Simulation summary

* Bi₈Pd₃Pt (0001) surface [R3̄, No. 148], 3.9 Å slab: DFT-HSE06 (remark: doubtful) electron work function 3.9 eV
* Fe4Co3Pd [I4/mmm], (100) surface, 3.8 Å film: PBEsol+SOC electron work function 4.7 eV
* Sc2CuSe [Cmcm], (010) surface, 10.5 Å film: DFT-r2SCAN electron work function 3.6 eV
* NiPt₃W, (010)-cut slab, thickness ≈ 14 Å, indices referred to the ordered cell, Ir substituted for the outermost Pt: DFT-PBEsol electron work function 5.1 eV
* GaSrSi (112̄0) surface [P6̄m2, No. 187], 16.6 Å slab: r2SCAN+rVV10 electron work function 3.8 eV
* In₂Ir₂Sr (100) surface [I4/mmm, No. 139], 4.5 Å slab: r2SCAN+SOC electron work function 3.8 eV
* Zr2IrP [P21/m], (001) surface, 21.2 Å film: DFT-HSE06 electron work function 2.2 eV
* BaPd2Ge [R-3m], (10-10) surface, 12.6 Å film: DFT-r2SCAN electron work function 3.3 eV
* scandium polonide (ScPo) [P6₃/mmc, No. 194], (112̄0)-oriented surface, 6.0 Å slab: DFT-PBEsol electron work function 3.5 eV
* TaSn₂TiS₈ [P2/m, No. 10], ultrathin sheet, layer count 3: r2SCAN+D3(BJ)-ATM (remark: doubtful) electron work function 5.8 eV
* InAgAu (001) surface [P4/nmm, No. 129], 8.7 Å slab: BEEF-vdW electron work function 4.7 eV
* Mn₂PbO₆ (112̄0) surface [P3̄1m, No. 162], 4.9 Å slab: DFT (LDA) (remark: not the ground state) electron work function 6.0 eV
* Zn₂Au₂Ni, (001)-cut slab, thickness ≈ 11 Å, indices referred to the ordered cell, Mg substituted for the outermost Zn: DFT (LDA) electron work function 3.2 eV
* Cu₂YCaGe₂ (112̄0) surface [P3̄m1, No. 164], 8.4 Å slab: DFT-PBEsol electron work function 3.9 eV
* Ni₅GeAs₂ (001) surface [Immm, No. 71], 5.6 Å slab: DFT-r2SCAN electron work function 5.1 eV
* RhTa (101) surface [P4/mmm, No. 123], 18.2 Å slab: DFT-r2SCAN electron work function 4.4 eV
* UGe₃ (111) surface [Pm3̄m, No. 221], 4.8 Å slab: DFT-HSE06 electron work function 4.0 eV
* MoW₄Ta₅ (101) surface [P4/mmm, No. 123], 12.6 Å slab: BEEF-vdW electron work function 4.2 eV
* IrSc₆As₂ (101̄0) surface [P6̄2m, No. 189], 19.0 Å slab: DFT-r2SCAN electron work function 3.1 eV
* InTi₂N (101̄0) surface [P6₃/mmc, No. 194], 13.2 Å slab: DFT-r2SCAN electron work function 3.6 eV
* YRhAl4Ge2 [R-3m], (11-20) surface, 10.2 Å film: HSEsol electron work function 4.2 eV
* Sr2FeReO6 [I4/m], (100) surface, 11.0 Å film: DFT-PBEsol (remark: doubtful) electron work function 3.8 eV
* Ta₂Ti₂C₃ (001) surface [C2/m, No. 12], 10.4 Å slab: DFT-PBEsol electron work function 3.3 eV
* Au3Ag4 [Immm], (010) surface, 6.1 Å film: HSE12s electron work function 4.4 eV
* Co₂CaP₂, (100)-cut slab, thickness: approx. 8 Å, indexing: ordered cell: mBEEF electron work function 4.0 eV
* Pt₆Y₂Si (001) surface [C2/m, No. 12], 11.7 Å slab: r2SCAN+SOC electron work function 4.7 eV
* Ga₂Ti₆O (111) surface [Fm3̄m, No. 225], 9.3 Å slab: DFT-r2SCAN electron work function 4.4 eV
* PtTe (101̄0) surface [P6₃/mmc, No. 194], 11.0 Å slab: DFT-r2SCAN electron work function 4.8 eV
* Sc3IrGa5 [P-62m], (10-10) surface, 17.1 Å film: HISS electron work function 3.7 eV
* AgPd₂Ti₂ (100) surface [P4/mbm, No. 127], 14.8 Å slab: DFT-r2SCAN electron work function 3.9 eV
* AlMnSi (110) surface [I4mm, No. 107], 4.2 Å slab: optPBE-vdW electron work function 4.4 eV
* Zr2NbAg [P4/mmm], (110) surface, 7.2 Å film: DFT-r2SCAN electron work function 4.1 eV